Calculated properties

formula  symmetry  theory  calculated largest gap near E_F [eV]  calculated energy gap between occupied and unoccupied states [eV]
CrLiS2  C2/m  DFT (PBEsol)  0.810  0.810